Simulation summary

According to PET-MAD-S 1.6 (machine-learned potential), cubic ZrO2 (Fm-3m) has a Voigt–Reuss–Hill shear modulus of 132.8 GPa, an isotropic Young's modulus in the Voigt–Reuss–Hill (VRH) scheme of 337.4 GPa, an elastic stiffness c11 of 569.1 GPa, an elastic stiffness c12 of 83.71 GPa, an elastic stiffness c44 of 86.53 GPa and a ν (Hill average) of 0.271. Measurements on it find a Young's modulus of 200 GPa (cubic, ceramic, 293 K), a C11 of 410 GPa (cubic, single crystal, Y2O3-stabilised, 4-20 wt% Y2O3), a C12 of 110 GPa (cubic, single crystal, Y2O3-stabilised, 4-20 wt% Y2O3), a C44 of 60 GPa (cubic, single crystal, Y2O3-stabilised, 4-20 wt% Y2O3) and a Poisson's ratio of 0.31 (cubic, 298 K). Measurements on ZrO2 (baddeleyite, P21/c) find a shear modulus of 97 GPa.
According to PET-MAD-S 1.6 (machine-learned potential), K4LiAlF8 (C2/m) has a Voigt–Reuss–Hill shear modulus of 21.79 GPa, an isotropic Young's modulus in the Voigt–Reuss–Hill (VRH) scheme of 55.48 GPa, a ν (Hill average) of 0.273, a polycrystalline longitudinal elastic wave velocity vl of 4.984 km s⁻¹, a shear sound speed (polycrystalline) of 2.785 km s⁻¹ and a Debye temperature derived from elastic moduli of 378.9 K.
According to MACE-MPA-0+D3(BJ) (machine-learned potential), ordered InGa0.5Al0.5O3 (Cm) has a Voigt–Reuss–Hill shear modulus of 48.21 GPa and an isotropic Young's modulus in the Voigt–Reuss–Hill (VRH) scheme of 125.4 GPa.
At the PET-OMAD-S+D3(BJ) (machine-learned potential) level, ordered InSe0.875S0.125 (Pm) shows a Voigt–Reuss–Hill shear modulus of 17.91 GPa, an isotropic Young's modulus in the Voigt–Reuss–Hill (VRH) scheme of 46.06 GPa and a ν (Hill average) of 0.286.
According to MACE-MPA-0 (machine-learned potential), ScInGa2O6 (Cm) has a Voigt–Reuss–Hill shear modulus of 34.97 GPa, an isotropic Young's modulus in the Voigt–Reuss–Hill (VRH) scheme of 95.54 GPa, a ν (Hill average) of 0.366, a polycrystalline longitudinal elastic wave velocity vl of 5.617 km s⁻¹, a shear sound speed (polycrystalline) of 2.583 km s⁻¹ and a Debye temperature derived from elastic moduli of 373.1 K.
At the DFT-PBE level, Hg3STe2 (I-4m2) (remark: doubtful) shows a Voigt–Reuss–Hill shear modulus of 12.04 GPa, an isotropic Young's modulus in the Voigt–Reuss–Hill (VRH) scheme of 32.70 GPa, an elastic stiffness c11 of 59.87 GPa, an elastic stiffness c12 of 23.13 GPa, an elastic stiffness c13 of 32.70 GPa and an elastic stiffness c33 of 47.01 GPa.
According to PET-OMat-S+D3(BJ) (machine-learned potential), ordered AlTe0.25Se0.5S0.25 (R3m) has a Voigt–Reuss–Hill shear modulus of 17.85 GPa, an isotropic Young's modulus in the Voigt–Reuss–Hill (VRH) scheme of 44.16 GPa, an elastic stiffness c11 of 87.00 GPa, an elastic stiffness c12 of 20.28 GPa, an elastic stiffness c13 of 8.42 GPa and an elastic stiffness c33 of 33.79 GPa.
According to GFN1-xTB (tight binding), In7NP6 (Imm2) has a Voigt–Reuss–Hill shear modulus of 25.60 GPa and an isotropic Young's modulus in the Voigt–Reuss–Hill (VRH) scheme of 68.02 GPa.